Calculated properties

thermal ALD of Mo on Mo(110) using MoF5 and N2H4, doses: 10 Pa for 2 s then 100 Pa for 10 s, with 5 s purges | a mean-field microkinetic model on r2SCAN+rVV10//rev-vdW-DF2 (worse than guessing on published processes) (remark: this model missed its lab check; saturation is unsure, as dense layers rebuild the surface; no growth of Mo, with solid MoN favoured; that may be false, as this functional puts deposition too far uphill; a gap in growth may be false, as a full layer can jam in the model) | net Mo growth per cycle (300 °C): 0.00 atoms/nm² | net Mo growth per cycle (400 °C): 0.00 atoms/nm²